Relaxed structures from a DFT study of interstitial Li at the C core of the basal 90° Shockley partial in SiC (P63mc)

They can include metastable forms and reference structures, such as a clean host or a free molecule. Learned potentials proposed many of the starting structures, and made any amorphous part.

The defect in the dipole's cell (C448LiSi448, net moment 1 μB), relaxed in r2SCAN:
897
Lattice="19.5527 -20.1928 -1.5565 17.7566 20.1928 1.5522 0 0 12.3107" pbc="T T T"
C 8.889 -5.505 -0.065
C 17.579 -17.967 -0.014
Si 19.369 -17.343 -0.007
C 19.459 -15.45 -0.01
Si 15.942 -14.796 -0.011
Si 21.246 -14.824 -0.011
C 15.973 -12.905 -0.011
C 21.289 -12.921 -0.012
Si 14.209 -12.276 -0.012
Si 19.516 -12.289 -0.011
Si 24.856 -12.305 -0.019
C 14.206 -10.402 -0.013
C 19.523 -10.396 -0.011
C 24.867 -10.395 -0.013
Si 12.431 -9.791 -0.015
Si 17.744 -9.766 -0.011
Si 23.084 -9.754 -0.012
Si 28.434 -9.755 -0.015
C 12.412 -7.916 -0.02
C 17.721 -7.873 -0.011
C 23.076 -7.843 -0.009
C 28.442 -7.828 -0.008
Si 8.883 -7.356 -0.037
Si 14.172 -7.284 -0.013
Si 19.49 -7.241 -0.01
Si 24.857 -7.196 -0.008
Si 30.234 -7.203 -0.017
C 14.13 -5.406 -0.01
C 19.436 -5.351 -0.008
C 24.829 -5.284 -0.003
C 30.26 -5.287 -0.021
Si 10.644 -4.889 -0.022
Si 5.402 -4.822 -0.025
Si 15.875 -4.749 -0.008
Si 21.201 -4.706 -0.009
Si 32.08 -4.688 -0.012
Si 26.618 -4.616 0.031
C 10.65 -3.055 -0.011
C 5.48 -2.933 -0.026
C 15.774 -2.857 0
C 21.086 -2.81 -0.011
C 32.161 -2.784 -0.017
Si 3.771 -2.256 0.004
Si 13.991 -2.255 0.001
Si 19.266 -2.198 -0.006
Si 24.642 -2.115 0.012
Si 30.374 -2.107 -0.029
C 13.787 -0.366 0.026
C 19.056 -0.313 -0.003
C 36.007 -0.307 -0.006
C 26.563 -2.683 0.091
C 4.014 -0.362 0.06
Si 5.843 0.192 0.05
Si 12 0.23 0.065
Si 27.17 0.538 0.371
Si 9.444 0.189 1.186
C 8.066 -3.028 1.36
Si 25.079 0.535 1.404
C 8.972 2.121 1.411
C 20.23 -17.982 1.533
Si 22.032 -17.365 1.54
C 22.124 -15.468 1.53
C 16.809 -15.433 1.527
Si 18.587 -14.811 1.527
Si 23.923 -14.845 1.526
C 13.328 -12.882 1.528
C 18.627 -12.913 1.527
C 23.959 -12.936 1.523
Si 16.86 -12.283 1.526
Si 22.181 -12.294 1.526
C 11.55 -10.41 1.525
C 16.862 -10.398 1.526
C 22.193 -10.392 1.527
C 27.542 -10.403 1.524
Si 9.774 -9.809 1.522
Si 15.086 -9.777 1.526
Si 20.41 -9.761 1.528
Si 25.761 -9.75 1.526
C 9.765 -7.943 1.509
C 15.063 -7.893 1.525
C 20.391 -7.861 1.529
C 25.762 -7.829 1.53
Si 11.53 -7.326 1.524
Si 16.825 -7.257 1.528
Si 22.167 -7.225 1.53
Si 27.548 -7.184 1.535
C 6.254 -5.458 1.513
C 11.508 -5.463 1.527
C 16.772 -5.371 1.531
C 22.118 -5.33 1.531
C 27.556 -5.266 1.547
Si 8.028 -4.882 1.454
Si 13.243 -4.789 1.528
Si 18.527 -4.726 1.531
Si 23.892 -4.674 1.534
Si 29.383 -4.654 1.533
C 2.88 -2.88 1.539
C 13.169 -2.898 1.54
C 18.412 -2.833 1.533
C 23.775 -2.78 1.536
C 29.453 -2.758 1.533
Si 6.357 -2.388 1.523
Si 11.4 -2.318 1.524
Si 16.611 -2.217 1.54
Si 21.938 -2.175 1.533
Si 33.115 -2.173 1.527
C 1.336 -0.322 1.55
C 21.692 -0.292 1.53
C 33.359 -0.282 1.501
Si 19.894 0.328 1.54
Si 35.158 0.336 1.523
Si 29.926 0.395 1.524
C 14.382 2.179 1.55
C 19.725 2.22 1.541
Si 5.152 2.816 1.542
Si 10.764 2.769 1.52
Si 16.156 2.822 1.545
Si 21.47 2.864 1.539
Si 31.86 2.893 1.543
C 5.254 4.703 1.538
C 10.691 4.668 1.532
C 16.07 4.713 1.542
C 21.397 4.749 1.544
C 31.923 4.78 1.543
Si 7.056 5.322 1.511
Si 12.476 5.322 1.538
Si 17.84 5.355 1.542
Si 28.428 5.457 1.548
C 7.084 7.237 1.527
C 12.448 7.231 1.541
C 17.8 7.25 1.542
C 23.12 7.282 1.546
C 28.428 7.322 1.542
Si 10.661 7.864 1.538
Si 16.015 7.87 1.542
Si 21.343 7.885 1.543
Si 26.653 7.914 1.547
C 10.66 9.779 1.542
C 16.007 9.764 1.543
C 21.329 9.763 1.541
C 26.645 9.776 1.537
Si 14.23 10.403 1.544
Si 19.558 10.393 1.543
Si 24.868 10.381 1.539
C 24.866 12.249 1.533
C 14.25 12.309 1.546
C 19.57 12.284 1.543
Si 16.039 12.928 1.546
Si 21.345 12.893 1.54
C 16.093 14.821 1.548
C 21.385 14.775 1.54
Si 17.887 15.445 1.548
Si 27.661 -2.092 1.607
C 11.168 -0.425 1.593
C 16.392 -0.331 1.558
Si 3.133 0.3 1.571
Si 14.573 0.286 1.583
Li 7.191 1.275 1.59
C 3.348 2.189 1.553
C 30.084 2.289 1.558
C 24.911 2.386 1.551
Si 26.664 2.991 1.602
C 26.666 4.847 1.573
Si 23.148 5.403 1.55
C 18 17.341 1.553
Si 16.251 17.993 1.551
C 28.155 -0.239 1.737
C 6.695 -0.559 1.765
C 8.27 -0.521 2.459
Si 8.805 -2.362 2.903
Si 8.883 -7.343 3.044
C 8.877 -5.48 3.017
Si 10.617 -4.833 3.047
Si 24.682 -2.119 3.044
C 24.409 -0.236 3.001
C 30.819 -0.249 3.015
Si 22.554 0.36 3.049
Si 7.993 2.821 3.047
C 7.966 4.689 3.04
C 17.575 -17.966 3.066
Si 19.366 -17.341 3.068
C 19.456 -15.449 3.067
Si 15.953 -14.783 3.067
Si 21.243 -14.823 3.068
C 15.98 -12.898 3.067
C 21.287 -12.92 3.065
Si 14.211 -12.278 3.068
Si 19.515 -12.289 3.066
Si 24.857 -12.305 3.061
C 14.208 -10.404 3.066
C 19.522 -10.396 3.067
C 24.868 -10.394 3.065
Si 12.434 -9.796 3.063
Si 17.743 -9.768 3.066
Si 23.085 -9.754 3.066
Si 28.434 -9.755 3.066
C 12.418 -7.926 3.058
C 17.72 -7.874 3.067
C 23.076 -7.843 3.068
C 28.442 -7.827 3.074
Si 14.174 -7.285 3.062
Si 19.489 -7.242 3.068
Si 24.858 -7.197 3.069
Si 30.234 -7.203 3.076
C 14.133 -5.407 3.063
C 19.434 -5.352 3.07
C 24.831 -5.287 3.069
C 30.261 -5.288 3.084
Si 5.403 -4.829 3.065
Si 15.875 -4.747 3.07
Si 21.199 -4.708 3.07
Si 32.086 -4.696 3.074
Si 26.621 -4.619 3.076
C 5.486 -2.95 3.074
C 10.572 -2.934 3.053
C 15.771 -2.853 3.077
C 21.08 -2.815 3.07
C 32.181 -2.803 3.078
C 26.571 -2.687 3.079
Si 3.771 -2.263 3.081
Si 13.982 -2.248 3.085
Si 19.264 -2.199 3.074
Si 30.411 -2.111 3.07
C 3.948 -0.364 3.113
C 13.701 -0.365 3.139
C 19.046 -0.315 3.072
C 35.996 -0.304 3.075
Si 0.497 0.321 3.094
Si 17.248 0.311 3.085
Si 32.562 0.361 3.052
C 6.079 2.129 3.065
C 11.663 2.122 3.088
C 17.071 2.205 3.081
C 22.355 2.246 3.081
C 32.711 2.255 3.076
C 27.527 2.377 3.148
Si 13.457 2.785 3.09
Si 18.826 2.843 3.078
Si 24.072 2.929 3.101
Si 34.488 2.871 3.076
Si 29.278 2.998 3.093
C 13.379 4.684 3.081
C 18.742 4.73 3.08
C 24.032 4.801 3.1
C 29.302 4.851 3.082
Si 9.777 5.301 3.07
Si 15.161 5.337 3.082
Si 20.502 5.372 3.082
Si 25.784 5.444 3.107
Si 31.073 5.436 3.082
C 9.768 7.221 3.076
C 15.125 7.239 3.082
C 20.464 7.261 3.082
C 25.771 7.311 3.09
Si 7.983 7.872 3.072
Si 13.337 7.864 3.082
Si 18.684 7.877 3.081
Si 23.995 7.902 3.085
Si 29.313 7.918 3.081
C 13.333 9.769 3.083
C 18.672 9.763 3.081
C 23.984 9.769 3.079
Si 11.555 10.424 3.082
Si 16.898 10.398 3.082
Si 22.211 10.387 3.08
C 11.568 12.346 3.085
C 16.917 12.295 3.084
C 22.216 12.268 3.079
Si 18.697 12.914 3.083
Si 23.989 12.864 3.072
Si 13.366 12.952 3.084
C 18.749 14.803 3.086
C 13.41 14.851 3.085
Si 20.532 15.418 3.083
Si 15.219 15.466 3.087
C 15.325 17.363 3.088
Si 18.902 17.975 3.093
Si 5.718 0.205 3.186
Si 11.828 0.221 3.191
Si 27.876 0.565 3.443
Si 8.331 0.222 4.301
C 8.055 -3.006 4.492
Si 29.97 0.54 4.472
C 8.81 2.092 4.525
C 20.231 -17.98 4.607
Si 22.039 -17.357 4.611
C 22.123 -15.464 4.604
C 16.808 -15.435 4.606
Si 23.92 -14.852 4.599
Si 18.588 -14.81 4.607
C 13.325 -12.89 4.606
C 18.627 -12.913 4.606
C 23.959 -12.939 4.598
Si 16.86 -12.282 4.607
Si 22.182 -12.296 4.603
C 11.551 -10.41 4.602
C 16.861 -10.397 4.606
C 22.193 -10.394 4.605
C 27.541 -10.403 4.601
Si 9.775 -9.81 4.597
Si 15.086 -9.775 4.604
Si 20.411 -9.761 4.606
Si 25.761 -9.749 4.604
C 9.766 -7.945 4.582
C 15.063 -7.891 4.603
C 20.393 -7.86 4.607
C 25.76 -7.827 4.608
Si 11.529 -7.324 4.588
Si 16.825 -7.257 4.606
Si 22.17 -7.222 4.607
Si 27.544 -7.175 4.614
C 6.256 -5.465 4.596
C 11.506 -5.457 4.58
C 16.771 -5.371 4.608
C 22.125 -5.324 4.608
C 27.534 -5.242 4.626
Si 8.019 -4.871 4.553
Si 13.248 -4.798 4.602
Si 18.526 -4.726 4.609
Si 23.903 -4.668 4.607
Si 29.338 -4.603 4.609
C 2.884 -2.872 4.622
C 13.181 -2.917 4.611
C 18.411 -2.834 4.612
C 23.809 -2.765 4.599
C 29.336 -2.63 4.605
Si 11.415 -2.363 4.625
Si 6.37 -2.31 4.61
Si 16.612 -2.217 4.616
Si 21.95 -2.173 4.602
Si 33.125 -2.174 4.609
C 1.351 -0.321 4.642
C 16.405 -0.331 4.623
C 21.693 -0.293 4.579
C 33.359 -0.283 4.607
Si 14.598 0.288 4.641
Si 19.892 0.327 4.601
Si 35.156 0.337 4.618
Si 25.119 0.387 4.6
C 3.369 2.185 4.633
C 14.398 2.181 4.623
C 19.72 2.22 4.616
C 24.958 2.285 4.632
C 30.142 2.391 4.621
Si 10.697 2.696 4.606
Si 5.199 2.783 4.64
Si 16.163 2.825 4.621
Si 21.463 2.864 4.617
Si 31.893 2.936 4.618
C 10.662 4.628 4.614
C 5.263 4.687 4.615
C 16.074 4.714 4.619
C 21.394 4.75 4.62
C 26.664 4.833 4.649
C 31.943 4.809 4.619
Si 7.062 5.317 4.602
Si 12.459 5.302 4.62
Si 17.843 5.356 4.619
Si 23.142 5.415 4.627
Si 28.428 5.447 4.631
C 7.085 7.235 4.609
C 12.441 7.22 4.619
C 17.801 7.251 4.62
C 23.116 7.29 4.623
C 28.428 7.316 4.623
Si 10.659 7.864 4.618
Si 16.016 7.871 4.62
Si 21.341 7.888 4.621
Si 26.653 7.913 4.626
C 10.66 9.779 4.62
C 16.008 9.765 4.621
C 21.327 9.765 4.619
C 26.645 9.774 4.615
Si 14.23 10.406 4.621
Si 19.557 10.393 4.62
Si 24.869 10.382 4.616
C 14.25 12.312 4.623
C 19.569 12.283 4.621
C 24.867 12.253 4.61
Si 16.039 12.929 4.623
Si 21.344 12.892 4.619
C 16.093 14.823 4.625
C 21.384 14.773 4.62
Si 17.887 15.448 4.626
C 17.999 17.346 4.632
Si 16.248 17.994 4.629
Si 27.379 -2.063 4.674
C 6.59 -0.411 4.695
Si 3.162 0.297 4.671
Si 26.67 2.973 4.675
C 11.024 -0.532 4.835
C 26.893 -0.232 4.798
C 9.481 -0.551 5.509
Si 8.973 -2.385 5.968
C 17.58 -17.966 6.141
Si 19.37 -17.342 6.148
C 19.459 -15.45 6.145
Si 15.942 -14.796 6.145
Si 21.246 -14.825 6.144
C 15.973 -12.905 6.144
C 21.289 -12.921 6.143
Si 14.209 -12.276 6.143
Si 19.516 -12.289 6.144
Si 24.856 -12.308 6.137
C 14.206 -10.402 6.142
C 19.523 -10.396 6.144
C 24.867 -10.396 6.142
Si 12.431 -9.791 6.14
Si 17.744 -9.766 6.144
Si 23.085 -9.754 6.144
Si 28.434 -9.755 6.141
C 12.412 -7.916 6.135
C 17.721 -7.873 6.144
C 23.076 -7.843 6.146
C 28.442 -7.828 6.147
Si 8.883 -7.355 6.118
Si 14.172 -7.283 6.142
Si 19.49 -7.241 6.146
Si 24.857 -7.196 6.147
Si 30.234 -7.203 6.139
C 8.889 -5.504 6.09
C 14.129 -5.405 6.145
C 19.436 -5.351 6.147
C 30.259 -5.287 6.135
Si 10.644 -4.887 6.134
Si 5.404 -4.818 6.133
Si 15.875 -4.749 6.148
Si 21.201 -4.706 6.146
Si 32.08 -4.688 6.144
C 10.65 -3.054 6.144
C 5.485 -2.931 6.135
C 21.086 -2.811 6.144
C 32.161 -2.784 6.139
Si 19.266 -2.198 6.149
Si 30.373 -2.107 6.127
C 24.233 -0.261 6.103
C 36.007 -0.306 6.15
C 30.641 -0.216 6.079
Si 22.49 0.35 6.129
Si 32.496 0.372 6.124
C 11.692 2.125 6.146
Si 7.951 2.729 6.109
C 7.961 4.652 6.13
Si 9.764 5.292 6.148
C 24.829 -5.284 6.152
Si 26.618 -4.616 6.187
C 15.773 -2.857 6.155
C 26.563 -2.683 6.247
Si 13.989 -2.254 6.157
Si 3.783 -2.241 6.165
Si 24.642 -2.115 6.167
C 13.784 -0.365 6.182
C 4.049 -0.349 6.225
C 19.056 -0.313 6.152
Si 11.991 0.232 6.226
Si 0.491 0.323 6.168
Si 17.243 0.311 6.165
C 6.103 2.138 6.186
C 17.069 2.203 6.162
C 22.346 2.246 6.151
C 32.699 2.256 6.155
C 27.515 2.354 6.227
Si 13.47 2.798 6.155
Si 18.826 2.84 6.158
Si 24.066 2.933 6.154
Si 29.27 2.947 6.175
Si 34.482 2.866 6.158
C 13.386 4.691 6.157
C 18.742 4.728 6.159
C 24.029 4.802 6.158
C 29.295 4.82 6.168
Si 15.164 5.339 6.157
Si 20.502 5.371 6.16
Si 25.784 5.442 6.18
Si 31.066 5.424 6.16
C 9.763 7.217 6.153
C 15.127 7.241 6.158
C 20.464 7.26 6.16
C 25.771 7.309 6.166
Si 7.982 7.872 6.151
Si 13.338 7.862 6.157
Si 18.685 7.877 6.16
Si 23.995 7.901 6.162
Si 29.313 7.919 6.159
C 13.335 9.767 6.159
C 18.672 9.763 6.16
C 23.984 9.768 6.156
Si 11.557 10.419 6.16
Si 16.898 10.398 6.16
Si 22.211 10.387 6.158
C 11.574 12.334 6.163
C 16.917 12.296 6.162
C 22.217 12.267 6.157
Si 13.368 12.95 6.164
Si 18.697 12.915 6.161
Si 23.991 12.861 6.152
C 13.416 14.848 6.167
C 18.75 14.805 6.163
Si 20.533 15.423 6.163
Si 15.222 15.465 6.166
C 15.331 17.362 6.169
Si 18.905 17.977 6.175
Si 5.928 0.243 6.285
Si 27.17 0.538 6.526
Si 9.403 0.21 7.357
C 8.069 -3.028 7.515
Si 8.028 -4.879 7.61
Si 25.079 0.535 7.559
C 8.969 2.099 7.574
C 20.231 -17.982 7.688
C 22.124 -15.468 7.686
C 16.809 -15.432 7.682
Si 23.923 -14.851 7.678
Si 18.587 -14.811 7.683
C 13.328 -12.882 7.683
C 18.627 -12.913 7.682
C 23.959 -12.939 7.679
Si 16.86 -12.283 7.682
Si 22.182 -12.295 7.682
C 11.55 -10.41 7.68
C 16.862 -10.398 7.682
C 22.193 -10.393 7.683
C 27.542 -10.404 7.679
Si 9.774 -9.809 7.678
Si 15.086 -9.777 7.681
Si 20.41 -9.762 7.683
Si 25.761 -9.751 7.681
C 9.765 -7.943 7.664
C 15.063 -7.893 7.68
C 20.391 -7.861 7.684
C 25.762 -7.83 7.685
Si 11.53 -7.326 7.679
Si 16.825 -7.257 7.683
Si 22.167 -7.225 7.685
Si 27.548 -7.185 7.69
C 6.256 -5.46 7.668
C 11.508 -5.463 7.682
C 16.772 -5.371 7.686
C 22.118 -5.33 7.686
C 27.556 -5.266 7.702
Si 13.242 -4.787 7.683
Si 18.527 -4.726 7.686
Si 23.892 -4.674 7.689
Si 29.383 -4.654 7.688
C 2.883 -2.876 7.694
C 13.166 -2.896 7.695
C 18.412 -2.833 7.689
C 23.775 -2.78 7.691
C 29.453 -2.758 7.688
Si 6.368 -2.362 7.678
Si 11.396 -2.31 7.68
Si 16.611 -2.217 7.696
Si 21.939 -2.175 7.688
Si 33.114 -2.173 7.682
C 11.153 -0.419 7.746
C 1.339 -0.321 7.704
C 16.392 -0.331 7.713
C 21.692 -0.293 7.685
C 33.358 -0.282 7.656
Si 3.143 0.302 7.722
Si 14.572 0.285 7.737
Si 19.894 0.328 7.695
Si 35.157 0.336 7.678
Si 29.926 0.395 7.68
C 3.353 2.192 7.706
C 14.384 2.179 7.705
C 19.725 2.22 7.697
C 30.084 2.289 7.713
C 24.911 2.386 7.706
Si 5.178 2.799 7.698
Si 10.754 2.763 7.675
Si 16.156 2.822 7.7
Si 21.47 2.864 7.695
Si 31.859 2.894 7.699
C 5.253 4.699 7.694
C 10.691 4.665 7.687
C 16.07 4.713 7.698
C 21.397 4.749 7.7
C 26.666 4.847 7.728
C 31.923 4.78 7.698
Si 7.057 5.314 7.669
Si 12.473 5.32 7.695
Si 17.84 5.355 7.698
Si 23.148 5.403 7.706
Si 28.428 5.457 7.703
C 7.083 7.235 7.684
C 12.447 7.229 7.696
C 17.8 7.25 7.698
C 23.12 7.282 7.702
C 28.428 7.322 7.697
Si 10.659 7.859 7.694
Si 16.015 7.87 7.698
Si 21.343 7.885 7.699
Si 26.653 7.914 7.702
C 10.659 9.776 7.698
C 16.007 9.764 7.699
C 21.329 9.763 7.697
C 26.645 9.776 7.692
Si 14.23 10.403 7.699
Si 19.558 10.393 7.698
Si 24.869 10.38 7.694
C 24.866 12.248 7.688
C 14.251 12.309 7.702
C 19.571 12.284 7.699
Si 16.039 12.928 7.701
Si 21.346 12.894 7.696
C 16.093 14.822 7.704
C 21.387 14.776 7.697
Si 17.887 15.446 7.704
C 18 17.342 7.71
Si 16.252 17.993 7.707
Si 27.66 -2.092 7.763
Si 26.664 2.991 7.757
C 6.741 -0.526 7.909
C 28.155 -0.239 7.893
C 8.272 -0.525 8.626
Si 8.807 -2.358 9.057
Si 7.943 2.728 9.12
C 17.575 -17.966 9.221
Si 19.366 -17.342 9.223
C 19.456 -15.449 9.223
Si 15.953 -14.783 9.222
Si 21.243 -14.824 9.223
C 15.98 -12.898 9.222
C 21.287 -12.921 9.22
Si 14.211 -12.278 9.223
Si 19.515 -12.289 9.222
Si 24.858 -12.307 9.214
C 14.208 -10.404 9.221
C 19.522 -10.396 9.222
C 24.868 -10.396 9.22
Si 12.434 -9.796 9.218
Si 17.743 -9.768 9.222
Si 23.085 -9.755 9.221
Si 28.434 -9.755 9.22
C 12.418 -7.926 9.213
C 17.72 -7.874 9.222
C 23.076 -7.844 9.223
C 28.442 -7.828 9.23
Si 8.883 -7.343 9.198
Si 14.174 -7.285 9.217
Si 19.489 -7.242 9.223
Si 24.858 -7.197 9.224
Si 30.234 -7.203 9.231
C 8.877 -5.481 9.172
C 14.133 -5.406 9.218
C 19.434 -5.352 9.226
C 24.831 -5.288 9.225
C 30.261 -5.288 9.239
Si 5.405 -4.826 9.215
Si 10.617 -4.832 9.202
Si 15.875 -4.747 9.225
Si 21.199 -4.708 9.225
Si 32.086 -4.696 9.23
Si 26.621 -4.619 9.231
C 5.489 -2.949 9.221
C 10.573 -2.936 9.209
C 15.77 -2.853 9.232
C 21.08 -2.815 9.226
C 32.18 -2.803 9.234
C 26.571 -2.687 9.234
Si 3.777 -2.254 9.231
Si 13.981 -2.248 9.239
Si 19.264 -2.199 9.229
Si 24.682 -2.119 9.2
Si 30.411 -2.111 9.225
C 19.046 -0.315 9.227
C 35.995 -0.304 9.229
C 24.409 -0.236 9.156
C 30.819 -0.249 9.17
Si 0.495 0.321 9.245
Si 17.248 0.311 9.24
Si 22.554 0.36 9.204
Si 32.562 0.361 9.207
C 6.068 2.129 9.225
C 11.666 2.121 9.241
C 17.071 2.204 9.237
C 22.355 2.246 9.236
C 32.711 2.255 9.232
Si 2.484 2.828 9.247
Si 13.457 2.785 9.244
Si 18.826 2.843 9.234
Si 34.488 2.871 9.232
Si 29.278 2.998 9.248
C 7.958 4.647 9.184
C 13.38 4.683 9.236
C 18.742 4.73 9.236
C 29.302 4.851 9.238
Si 9.761 5.283 9.221
Si 15.16 5.336 9.237
Si 20.502 5.372 9.237
Si 31.073 5.436 9.237
C 9.763 7.212 9.231
C 15.125 7.239 9.237
C 20.464 7.261 9.237
C 25.771 7.311 9.245
Si 7.982 7.869 9.225
Si 13.337 7.863 9.237
Si 18.685 7.877 9.236
Si 23.995 7.902 9.24
Si 29.313 7.918 9.237
C 13.333 9.769 9.238
C 18.672 9.763 9.237
C 23.984 9.768 9.234
Si 11.554 10.423 9.237
Si 16.899 10.398 9.237
Si 22.212 10.387 9.235
C 11.568 12.345 9.241
C 16.918 12.296 9.239
C 22.217 12.267 9.234
Si 18.698 12.915 9.238
Si 23.99 12.864 9.227
Si 13.366 12.952 9.239
C 18.75 14.804 9.241
C 13.41 14.851 9.24
Si 20.534 15.422 9.238
Si 15.219 15.466 9.242
C 15.325 17.363 9.243
Si 18.905 17.977 9.248
C 3.965 -0.357 9.261
C 13.7 -0.365 9.294
Si 5.753 0.239 9.286
Si 11.824 0.221 9.338
C 27.527 2.377 9.303
Si 24.072 2.929 9.256
C 24.032 4.801 9.255
Si 25.784 5.444 9.262
Si 27.876 0.565 9.599
Si 8.331 0.217 10.448
C 8.055 -3.009 10.648
Si 29.97 0.54 10.628
C 8.802 2.087 10.648
C 9.766 -7.945 10.737
Si 11.529 -7.324 10.743
C 6.255 -5.465 10.749
C 11.507 -5.458 10.735
Si 8.02 -4.872 10.708
C 21.693 -0.293 10.735
Si 10.692 2.692 10.749
Si 7.063 5.308 10.736
C 20.23 -17.981 10.762
Si 22.035 -17.357 10.764
C 22.123 -15.464 10.76
C 16.808 -15.435 10.761
Si 18.588 -14.81 10.762
Si 23.919 -14.85 10.752
C 13.325 -12.89 10.762
C 18.627 -12.913 10.761
C 23.959 -12.938 10.753
Si 16.86 -12.282 10.762
Si 22.182 -12.295 10.758
C 11.551 -10.41 10.757
C 16.861 -10.397 10.761
C 22.193 -10.394 10.76
C 27.54 -10.404 10.756
Si 9.775 -9.81 10.752
Si 15.086 -9.775 10.759
Si 20.411 -9.761 10.761
Si 25.761 -9.75 10.759
C 15.062 -7.891 10.758
C 20.393 -7.86 10.762
C 25.761 -7.827 10.763
Si 16.825 -7.257 10.761
Si 22.17 -7.222 10.762
Si 27.544 -7.176 10.769
C 16.771 -5.371 10.763
C 22.125 -5.324 10.764
C 27.534 -5.242 10.781
Si 13.249 -4.799 10.757
Si 18.526 -4.727 10.764
Si 23.903 -4.668 10.762
Si 29.338 -4.603 10.765
C 2.882 -2.874 10.77
C 13.182 -2.918 10.767
C 18.411 -2.834 10.768
C 23.809 -2.765 10.754
C 29.336 -2.63 10.761
Si 11.416 -2.365 10.778
Si 6.369 -2.316 10.752
Si 16.612 -2.217 10.771
Si 21.95 -2.173 10.758
Si 33.125 -2.174 10.764
Si 27.379 -2.063 10.829
C 6.582 -0.421 10.821
C 1.347 -0.322 10.792
C 16.406 -0.331 10.778
C 33.359 -0.283 10.762
Si 3.154 0.296 10.805
Si 14.598 0.287 10.793
Si 19.892 0.327 10.756
Si 35.156 0.337 10.772
Si 25.119 0.387 10.755
C 3.367 2.183 10.791
C 14.398 2.181 10.778
C 19.72 2.22 10.771
C 24.958 2.285 10.788
C 30.142 2.39 10.776
Si 5.197 2.78 10.785
Si 16.163 2.825 10.776
Si 21.463 2.864 10.772
Si 31.893 2.936 10.773
Si 26.67 2.973 10.831
C 10.659 4.624 10.767
C 5.262 4.684 10.775
C 16.074 4.714 10.774
C 21.394 4.75 10.776
C 26.664 4.833 10.804
C 31.943 4.808 10.774
Si 12.457 5.3 10.772
Si 17.842 5.356 10.775
Si 23.142 5.415 10.782
Si 28.428 5.447 10.786
C 7.085 7.229 10.76
C 12.44 7.218 10.773
C 17.801 7.251 10.775
C 23.116 7.289 10.779
C 28.428 7.316 10.778
Si 10.657 7.861 10.769
Si 16.016 7.87 10.775
Si 21.341 7.888 10.776
Si 26.653 7.913 10.781
C 10.659 9.777 10.774
C 16.008 9.765 10.776
C 21.328 9.765 10.774
C 26.645 9.774 10.77
Si 14.231 10.406 10.776
Si 19.557 10.394 10.776
Si 24.87 10.382 10.771
C 14.25 12.312 10.778
C 19.57 12.283 10.776
C 24.867 12.253 10.765
Si 16.039 12.929 10.778
Si 21.344 12.892 10.773
C 16.093 14.823 10.78
C 21.385 14.773 10.774
Si 17.887 15.448 10.78
C 17.998 17.345 10.785
Si 16.247 17.994 10.784
C 11.027 -0.534 10.988
C 26.893 -0.232 10.954
C 9.486 -0.551 11.662
Si 8.971 -2.39 12.122
C 30.641 -0.216 12.235
Si 7.979 2.769 12.202
C 24.233 -0.261 12.259
Si 0.49 0.322 12.321
Si 17.242 0.311 12.32
Si 22.489 0.35 12.284
Si 32.496 0.372 12.28
C 6.105 2.116 12.35
C 11.688 2.124 12.299
C 17.068 2.203 12.317
C 22.346 2.246 12.307
C 32.699 2.256 12.31
Si 13.47 2.798 12.308
Si 18.826 2.84 12.314
Si 24.066 2.933 12.31
Si 29.27 2.947 12.331
Si 34.482 2.866 12.313
C 7.962 4.665 12.279
C 13.385 4.69 12.311
C 18.742 4.728 12.314
C 24.029 4.802 12.314
C 29.295 4.82 12.324
Si 9.771 5.298 12.299
Si 15.164 5.339 12.312
Si 20.502 5.371 12.315
Si 25.784 5.442 12.336
Si 31.066 5.424 12.315
C 9.765 7.219 12.308
C 15.126 7.24 12.313
C 20.464 7.26 12.315
C 25.771 7.309 12.322
Si 7.982 7.871 12.302
Si 13.338 7.862 12.311
Si 18.684 7.876 12.315
Si 23.995 7.901 12.317
Si 29.313 7.919 12.314
C 13.335 9.767 12.313
C 18.672 9.763 12.315
C 23.984 9.768 12.311
Si 11.557 10.419 12.314
Si 16.898 10.398 12.315
Si 22.211 10.387 12.313
C 11.574 12.334 12.318
C 16.917 12.296 12.317
C 22.216 12.267 12.311
Si 13.368 12.95 12.319
Si 18.697 12.915 12.316
Si 23.99 12.861 12.306
C 13.416 14.848 12.322
C 18.749 14.804 12.317
Si 20.533 15.422 12.314
Si 15.222 15.465 12.321
C 15.331 17.362 12.324
Si 18.903 17.975 12.327
C 27.515 2.354 12.382
